Computed values

Q: What does r2SCAN with semicore states give for an O atom (bonded to 1 In and 3 Zn at 1.93 to 2.19 Å) in amorphous oxide with a metal composition of In:Ga:Zn = 2:1:3 (defect-free, quenched sample 7) (remark: such values missed their lab check; a learned potential made the glass)?
A: The C_Q(¹⁷O) is -1.98 MHz.

Q: What does HSE06 on r2SCAN geometries give for an O atom (bonded to 2 In and 1 Zn; 3.07 Å from the defect) at interstitial H (charge -1; as a hydroxyl; nearest metals Zn at 2.4 Å, Zn at 2.5 Å, In at 2.7 Å, In at 2.8 Å and In at 3.0 Å) in amorphous indium zinc oxide with an atomic In:Zn ratio of 2:1 (remark: such values missed their lab check; a learned potential made the glass; metals trap two of the electrons, and in HSE06 such forms are almost never as stable as charge +1; includes a lasting rearrangement of the glass; the sign means little, as η is near 1)?
A: The C_Q(¹⁷O) is 3.21 MHz.